| Formula | Symmetry | Case | Functional | Result |
|---|---|---|---|---|
| monoclinic barium lead bismuth oxide Ba4PbBi3O12 | C2/m, no. 12 | - | r2SCAN | net magnetization 0.0 μ_B/atom |
| triclinic Ti7MnSi8O28 | P1, no. 1 | - | r2SCAN+U | ρ 3.62 g/cc; decomposition energy ΔEd (compound minus competing phases) 8 meV per atom |
| rhombohedral gadolinium indium oxide Gd3InO6 | R-3, no. 148 | - | r2SCAN | bulk modulus B0 147 GPa |
| alpha-bismuth stannate | Cc, no. 9 | - | r2SCAN | ΔEf -1.6 eV atom⁻¹ |
| hexagonal ordered Nb2In0.5Al0.5C | P-6m2, no. 187 | neutral missing C atom, at the C-rich extreme | r2SCAN | defect formation energy 2.5 eV |
| orthorhombic KGe3AsP2(102) surface | Pnma, no. 62 | - | r2SCAN+rVV10 | E_surf 0.6 J/m^2 |
| monoclinic lithium barium iron nitride LiBa2Fe2N3 | C2/c, no. 15 | - | r2SCAN | site magnetic moment (max.) 2.48 μ_B; saturation magnetization 0.00 T; FM stabilisation energy against the most favourable competing order -435 meV per magnetic atom |
| monoclinic barium tin oxide Ba2Sn3O8 | C2/m, no. 12 | - | HSE06 | net magnetization 0.0 μ_B/atom |
| Pb11ZnSn4Te16 | Cm | - | HSEsol | ΔEf -0.4 eV atom⁻¹ |
| Ta3Si | P42/n | (001) surface | PBEsol | E_surf 2.9 J/m^2 |
| monoclinic intermetallic LiBaPb11 | C2/m, no. 12 | - | r2SCAN+rVV10 | ΔEf -0.2 eV atom⁻¹ |
| LiTlSe | P4/nmm | - | r2SCAN | ρ 6.58 g/cc; decomposition energy ΔEd (compound minus competing phases) 31 meV per atom |
| rhombohedral Ti3HfCN3 | R3m, no. 160 | - | r2SCAN | bulk modulus B0 273 GPa |
| rock-salt magnesium sulfide | - | neutral missing Mg atom | r2SCAN with the RPA's correction | magnesium vacancy energy E_vac with the random-phase approximation (RPA) correction 6.28 eV |
| triclinic barium iron ruthenium oxide Ba12FeRu3O28 | P1, no. 1 | - | r2SCAN | V/N 16 Å³/atom |
| tetragonal intermetallic TaCu | P4/nmm, no. 129 | - | r2SCAN+rVV10 | ρ 13.67 g/cc; decomposition energy ΔEd (compound minus competing phases) 150 meV per atom; E_coh per atom 6.09 eV atom⁻¹; density of states at the Fermi level 0.97 per eV per atom |